crystal  space group  functional  elastic constant C11 [GPa]  elastic constant C12 [GPa]  elastic constant C13 [GPa]  elastic constant C22 [GPa]  elastic constant C23 [GPa]  elastic constant C33 [GPa]
Y6As2PSe3  C2/m  DFT-r2SCAN  179  29.2  32.9  153  68.8  144